CrCaBaF7(111) in P2/c (4 F termination above 3 F) was studied in r2SCAN+U, where its outward relaxation of surface F atoms relative to the slab center equals -0.08 Å.
The (01-12) surface of ZrFe6Ge4 in R-3m (ending in Ge over 2 Fe) was studied in r²SCAN, where its outward relaxation of surface Ge atoms relative to the slab center equals -0.02 Å.
Within r²SCAN, the (101) surface of L10 PdZn in P4/mmm (ending in PdZn over PdZn) is found to have an outward relaxation of surface Zn atoms relative to the slab center of 0.09 Å and an outward relaxation of surface Pd atoms relative to the slab center of -0.12 Å.
SrS2(100) in I4/mcm (S termination above Sr) was studied in r²SCAN, where its outward relaxation of surface S atoms relative to the slab center equals 0.02 Å.
Within r²SCAN, Ni5EuAs3(021) in Cmcm (half a plane of Ni termination above Eu) is found to have an outward relaxation of surface Ni atoms relative to the slab center of -0.28 Å.
The (100) surface of AgFe2Mo3O12 in P-1 (ending in O over O and Ag) was studied in r2SCAN+U, where its outward relaxation of surface O atoms relative to the slab center equals -0.07 Å.
PSe(100) in P21/c (Se termination above PSe) was studied in r2SCAN+rVV10, where its outward relaxation of surface Se atoms relative to the slab center equals 0.01 Å.
Pt2Hf2Mg(110) in P4/mbm (half a plane of Mg termination above Hf) was studied in r²SCAN, where its outward relaxation of surface Mg atoms relative to the slab center equals -0.10 Å.
Within r²SCAN, the (112) surface of La2MgGa7 in P-4m2 (ending in 2 Ga over La2MgGa3) is found to have an outward relaxation of surface Ga atoms relative to the slab center of -0.02 Å.
Within r2SCAN+U, the (0001) surface of MoF3 in R-3c (ending in half a plane of Mo over 3 F) is found to have an outward relaxation of surface Mo atoms relative to the slab center of -1.00 Å.
Rb2SiF6(111) in Fm-3m (Rb termination above 3 F) was studied in r²SCAN, where its outward relaxation of surface Rb atoms relative to the slab center equals -0.10 Å.
gamma-MoC(0001) in P-6m2 (half a plane of C termination above Mo) was studied in r²SCAN, where its outward relaxation of surface C atoms relative to the slab center equals -0.31 Å.
Within r2SCAN+rVV10, YRbTe2(10-10) in P63/mmc (Rb (out of RbTe2) termination above 2 Te (out of RbTe2) and 2 Y) is found to have an outward relaxation of surface Rb atoms relative to the slab center of 0.04 Å.
Ir2Co13(1-21) in P-1 (Ir2Co13 termination above Ir2Co13) was studied in r²SCAN, where its outward relaxation of surface Co atoms relative to the slab center equals -0.08 Å and its outward relaxation of surface Ir atoms relative to the slab center equals 0.00 Å.
Within r²SCAN, InAuZr(110) in F-43m (InAuZr termination above InAuZr) is found to have an outward relaxation of surface Zr atoms relative to the slab center of -0.05 Å, an outward relaxation of surface Au atoms relative to the slab center of -0.06 Å and an outward relaxation of surface In atoms relative to the slab center of -0.03 Å.
Fe2Mg3O7(100) in Cmc21 (O termination above Mg) was studied in r2SCAN+U, where its outward relaxation of surface O atoms relative to the slab center equals -0.05 Å.